| formula | symmetry | case | method | remark | highest optical phonon frequency at Γ [1/cm] | observed |
|---|---|---|---|---|---|---|
| SrPdAl3 | I4mm | +2.25% shear strain between [001] and [110] | r2SCAN | without LO-TO splitting | 309 | - |
| La₂Pd₂SiAs | P6̄m2 | at 2 GPa | PET-OMat-S (machine-learned potential) | without LO-TO splitting | 274 | - |
| BiSbSe₃ | P2₁/m | - | HSE06 | without LO-TO splitting | 210 | - |
| rutile-type RuO₂ | - | +3% biaxial strain in the (110) plane | HSE06 | without LO-TO splitting | 711 | unstrained RuO2 (rutile, P42/mnm): highest zone-centre phonon = 715 cm⁻¹ (B2g, highest of Raman-active modes only, Raman scattering) |